Computed values

Formula	Space group	System	Method	ε_zz (z normal to the (001) plane) [%]
NaYBi6	P4/mmm	-1% (001) biaxial strain	DFT (PBEsol)	1.483
Ba2Ti2Co2As4O	I4/mmm	-1.2% (001) biaxial strain	DFT (PBE)	1.290